Simulation summary

GeTe, neutral germanium on the tellurium site (Ge_Te) in a sheet, 36-atom cell, Ge-rich
functional: DFT (r2SCAN)
formation energy: 1.36 eV

RhCo3 [Pm-3m]
functional: DFT-PBEsol
remark: without LO-TO splitting
highest zone-center phonon: 231 cm⁻¹

NbFeNiGa [I-4m2]
functional: DFT-PBEsol
density of states within about 0.4 eV of the Fermi level: 0.693 states/eV per atom

MgZnSi2P4 [I-4], Au substituting for Mg, 1 in 5
functional: LC-ωPBE
theoretical gap between filled and empty levels: 4.501 eV
net spin moment of the cell: 1 μB
largest spin moment on one atom: 0.249 μB

Sc3In3Ga2N8 [C2/m], neutral In vacancy (site 2 of 2), 48-atom cell, from the pure elements
functional: PET-OMat-S (machine-learned potential)
formation energy: 3.04 eV

GaAl2P3 [P63mc], neutral vacant phosphorus site (Va_P) (next to 4 Al), 36-atom cell, from the pure elements
functional: DFT-PBEsol
formation energy: 4.01 eV

NbSnTe3Se [Pm]
functional: r2SCAN+rVV10
lattice constant a: 6.486 Å
lattice constant b: 3.796 Å
lattice constant c: 7.285 Å
density: 6.239 g/cm³
mean distance to the nearest neighbour: 2.744 Å
mean distance from Te to its nearest neighbour: 2.831 Å

Ca2Pd3 [Cmce], (110) slab, 4.7 Å film
functional: DFT-PBEsol
theoretical band gap: 0.00 eV